Formula	Space group	Method	Result
Ti3GeN	Cmcm	PBEsol	smallest principal value of the phonon-limited resistivity tensor at 300 K 13.36 uOhm cm; ρ_max/ρ_min over crystal directions 4.14; phonon-limited electrical resistivity at 77 K from the Ziman formula 2.20 uOhm cm; temperature coefficient of the phonon-limited resistivity at 300 K 0.416 % per K; electron mean free time in the Drude model at 300 K 18.1 fs; DFT-PBEsol intraband plasma frequency 3.25 eV
KZnCrO4F	Pna21	r2SCAN	density ρ 3.24 g/cc; formation energy ΔEcp relative to the most competing phases -2 meV per atom; cohesive energy of the solid 4.36 eV/atom